Computed values

HSE06 run on cubic diamond (carbon), substitutional palladium (Pd_{C}), net charge: +1, unpaired electrons: 1 (remark: rough, as its spin state depends on the k-points) finished: on-site force constant of Pd along the softest direction = 36.7 eV/Å², on-site force constant of Pd along the intermediate principal axis = 36.7 eV/Å², on-site force constant of Pd along the stiffest direction = 46.5 eV/Å²
PBEsol run on 3C-silicon carbide [F-43m, #216], palladium substitutional on carbon (Pd_{C}), defect charge of +2 (remark: from a small supercell, whose images affect the defect strongly) finished: isotropic on-site force constant of Pd = 17.0 eV/Å²
PBEsol run on diamond-cubic Ge [Fd-3m], Pd on Ge's site, neutral (remark: rough, as its electronic state depends on the k-points; the host's gap nearly or wholly closes in this functional; rough, as an atom is too loosely held to be harmonic; the force constants are rough) finished: on-site force constant of Pd along the softest direction = 9.5 eV/Å², on-site force constant of Pd along the intermediate principal axis = 9.8 eV/Å², on-site force constant of Pd along the stiffest direction = 14.5 eV/Å²
HSE06 run on wurtzite aluminum nitride [P63mc, #186], palladium substitutional on aluminum (Pd_{Al}), neutral charge state, spin magnetic moment 3 μ_B finished: on-site force constant of Pd along the softest direction = 11.9 eV/Å², on-site force constant of Pd along the intermediate principal axis = 12.9 eV/Å², on-site force constant of Pd along the stiffest direction = 12.9 eV/Å²